DFT-r2SCAN predicts that Zr₄CuGa (space group I422, no. 97) has an a-axis lattice constant of 6.878 angstrom, a lattice parameter c of 4.977 angstrom, a crystal density of 7.027 g cm⁻³, an average nearest-neighbour interatomic distance of 2.753 angstrom and an avg. distance from Cu to its 2 NNs of 2.489 angstrom.
DFT-PBEsol predicts that TaTi₂Mo₅ (space group I4/mmm, no. 139) has a bulk modulus K of 226 GPa.
PET-OMat-S (machine-learned potential) gives HfNiCuIn (space group F-43m) (-3% biaxial strain in the (001) plane, other dimensions held) (remark: without LO-TO splitting) a highest optical phonon frequency at Γ of 203 cm^-1.
BEEF-vdW gives TiMo₂Si₆ (space group C222, no. 21) a volume of 13.7 Å3/atom.